Ag3Au (R-3m), (11-20) slab, 5.7 Å thick film
functional: BLYP
workfunction: 3.87 eV